Simulation summary

formula & space group & case & method & remark & surface formation energy [J m-2] \\
\hline
NaHf$_3$N$_4$ & No. 12 & (101) face & r2SCAN meta-GGA & - & 1.2 \\
Ca2AuZn5 & Cmcm & (041) surface & r2SCAN meta-GGA & perhaps lowered by a distortion & 0.9 \\
Gd$_2$AgIn$_3$ & No. 25 & (111) face & r2SCAN meta-GGA & - & 0.9 \\
PaScTc$_2$ & No. 225 & (110) face & r²SCAN+rVV10 & - & 2.0 \\